{"formula": "Br1 C4 I1 K2 N4", "sg": "C2/m, No. 12", "xc": "hybrid DFT (HSE06)", "remark": "doubtful: it includes the strain energy of another functional's geometry", "mixing energy relative to KC2N2I and KC2N2Br in the C2/m structure [meV/atom]": 0.387}